First-principles data

| crystal | case | method | remark | result |
|---|---|---|---|---|
| pristine Cu(100) | reaction HfCp(NMe2)3 → Hf(NMe2)3* + C5H5* (HfCp(NMe2)3 = (cyclopentadienyl)tris(dimethylamido)hafnium), 1.01 nm² surface unit cell | optB88-vdW//r2SCAN+rVV10 | r2SCAN+rVV10 missed its lab check on barriers; a higher saddle may lie on the way | energy of the transition state with respect to the separated reactants -0.56 eV |
| pristine W(110) | reaction MoO2(acac)2 → MoO(acac)2* + O* (MoO2(acac)2 = bis(acetylacetonato)dioxomolybdenum) at a full inhibitor layer of aniline (bound by aniline → C6H6N* + ½ H2; 2.7 per nm²), 1.48 nm² surface unit cell | r2SCAN+rVV10 | not checked against measurements; a higher saddle may lie on the way; from a constrained structure, not a true saddle | energy of the transition state with respect to the separated reactants -2.85 eV; activation energy from the adsorbed state 0.26 eV; transition-state energy difference between the inhibited and uninhibited surfaces (inhibited − uninhibited, each at its best site) 3.41 eV |
| (2×1)-O/Mo(110) with 1/2 ML of O at 3-fold sites | reaction [C4H9S]* + MoCl5 → Cl* + [C4H9S]MoCl4 at a full inhibitor layer of butanethiol (bound by BuSH → C4H9S* + ½ H2; 5.0 per nm²), 1.82 nm² surface unit cell | r2SCAN+rVV10 | not checked against measurements; an unconfirmed saddle | energy of the transition state with respect to the separated reactants -0.35 eV |
| w-CoO(0001) with a bridging OH density of 5.7 × 10¹⁴ cm⁻² (Co native oxide model) | reaction C3H9OSi* + H* → C3H10OSi at a full inhibitor layer of (dimethylamino)trimethylsilane (bound by SiMe3(NMe2) + H* → SiC3H9* + C2H7N; 2.8 per nm²), 1.40 nm² surface unit cell | r2SCAN+rVV10 | this method missed its lab check on layers' densities and losses | reaction energy with products adsorbed 1.34 eV; overall reaction energy to the desorbed, non-interacting products 2.57 eV; energy required to desorb the gaseous product 1.24 eV |
| Si$_{0.5}$Ge$_{0.5}$(100) with Si-OH and Ge-H on every dimer, zigzagging between the two sides of the row | reaction MoO2Cl2 → MoO2Cl* + Cl* (opening one of the surface's Si-Ge bonds), 1.22 nm² supercell, gas pressure 10 Pa | transition-state theory on optB88-vdW//r2SCAN+rVV10 | r2SCAN+rVV10 missed its lab check on sticking probabilities; a lower, reacted state exists; its electronic state is in doubt; one random arrangement of the alloy; other bonds change too; with estimated vibrations | base-10 logarithm of the unimolecular rate constant from the adsorbed state in s⁻¹ at 250 °C 6.8 |
| methylated amorphous SiO$_2$ with 2.8 × 10¹⁴ Si-CH$_3$/cm² and 1.4 × 10¹⁴ OH/cm² (SiOCH model) | reaction O-H* + Cu(hfac)2 → O-Cu(hfac)* + Hhfac (Cu(hfac)2 = bis(hexafluoroacetylacetonato)copper), 2.90 nm² surface unit cell | rev-vdW-DF2//r2SCAN+rVV10 | r2SCAN+rVV10 missed its lab check on barriers; one patch of a glass that a learned potential made; the slab may have a lower form | activation energy from the adsorbed state 1.15 eV; energy of the transition state with respect to the separated reactants 0.16 eV |
| bare TiN(100) surface | reaction RuCpEt(CO)2 → Ru(C5H5)(CO)2* + Et* (RuCpEt(CO)2 = dicarbonyl(cyclopentadienyl)(ethyl)ruthenium) at a full inhibitor layer of butanethiol (bound by BuSH → C4H9S* + ½ H2; 5.6 per nm²), 1.78 nm² surface unit cell | rev-vdW-DF2//r2SCAN+rVV10 | not checked against measurements; from a constrained structure, not a true saddle; its electronic state is in doubt; the reference layer relaxed to a lower form | activation energy from the adsorbed state 5.78 eV |
| amorphous WO$_3$ with an OH density of 4.1 nm⁻², as a model of native W oxide | reaction O-[C6H11]* + MoO2Cl2 → O-MoOCl2(O[C6H11])* at a full inhibitor layer of 3-hexyne (bound by hexyne + H* → C6H11*; 2.7 per nm²), 1.46 nm² supercell, gas pressure 10 Pa | transition-state theory on rev-vdW-DF2//r2SCAN+rVV10 | not checked against measurements; a surface atom is drawn up, over an unknown barrier; from a constrained structure, not a true saddle; its electronic state is in doubt; one patch of a glass that a learned potential made; with estimated vibrations | base-10 logarithm of the unimolecular rate constant from the adsorbed state in s⁻¹ at 400 °C -8.6 |
| a-Al$_2$O$_3$ (7.2 OH/nm²) | reaction butanal → butanal* (bound by its C and its O, with one of the surface's OH pulled off it and onto the C in the product's settled form), 1.11 nm² supercell, gas pressure 10 Pa | transition-state theory on ωB97M-V//r2SCAN+rVV10 | r2SCAN+rVV10 missed its lab check on sticking probabilities; one patch of a glass that a learned potential made; the slab has a lower form | log10 of the back-reaction rate constant in s⁻¹ at 250 °C 0.3 |
| amorphous HfO2 with 6.7 OH per nm² | reaction [C6H5O3P]H* + Hf(NMe2)4 → [C6H5O3P]Hf(NMe2)3* + HNMe2 (Hf(NMe2)4 = tetrakis(dimethylamido)hafnium) at a full inhibitor layer of phenylphosphonic acid (bound by PhPO3H2 + OH* → PC6H5O3* + H* + H2O; 3.3 per nm²), 1.19 nm² cell | r2SCAN+rVV10 | one patch of a glass that a learned potential made | r‡(H–N) for the reacting atoms 1.46 angstrom; r‡(Hf–O) for the reacting atoms 4.04 angstrom; r‡(O–H) for the reacting atoms 1.11 angstrom; r‡(Hf–N) for the reacting atoms 2.14 angstrom |
| H-passivated Si(100)-2×1 with each dimer atom bonded to one H | reaction C4H10O3P* + H2O → BuPO3H2 + OH* at a full inhibitor layer of butylphosphonic acid (bound by BuPO3H2 + H* → PC4H10O3* + H2; 5.1 per nm²), 1.18 nm² supercell, gas pressure 10 Pa | transition-state theory on HSE06-D3(BJ)//r2SCAN+rVV10 | r2SCAN+rVV10 missed its lab check on layers' densities and losses | Arrhenius activation energy E$_a$ with the adsorbed state as initial state, T = 250 °C 1.03 eV; base-10 logarithm of the unimolecular rate constant from the adsorbed state in s⁻¹ at 250 °C 2.0; log10 of the back-reaction rate constant in s⁻¹ at 250 °C -0.2; activation energy from the local Arrhenius slope for gaseous product desorption at 250 °C 1.24 eV; log10 of the rate coefficient for desorption of the gaseous product in s⁻¹ at 250 °C 8.9; log10 of the reaction probability at 250 °C -11.9 |
| disordered RuO2 layer on Ru(0001), with 3.8 OH per nm² (a model of ruthenium's native oxide) | reaction O-H* + CoCp2 → O-Co(C5H5)* + CpH (CoCp2 = bis(cyclopentadienyl)cobalt), 1.57 nm² cell, gas at 10 Pa | transition-state theory on r2SCAN+rVV10 | this method missed its lab check on sticking probabilities; an upper limit; crowded by its periodic images; one patch of a glass that a learned potential made; the adsorbed molecule is an ion | log10 of the net rate per site in s⁻¹ at 150 °C, for this reaction in the absence of competing ones -11.7; log10 of the net rate per site in s⁻¹ at 250 °C, for this reaction in the absence of competing ones -6.9; log10 of the net rate per site in s⁻¹ at 350 °C, for this reaction in the absence of competing ones -3.7; log10 of the net rate per site in s⁻¹ at 450 °C, for this reaction in the absence of competing ones -1.5 |